DFT results

Cd4I3Br3Cl2, ultrathin sheet; PBE+D3 (remark: doubtful: it includes the strain energy of another functional's geometry); mixing enthalpy ΔH_mix with respect to Cd2I3Cl and Cd2Br3Cl in the same 2D structure 0.514 meV per atom
Cd2I2BrCl, sheet; DFT-LDA (remark: doubtful: the cell and its end members may not have kept one structure); mixing enthalpy ΔH_mix with respect to Cd2I3Cl and Cd2Br3Cl in the same 2D structure 0.420 meV per atom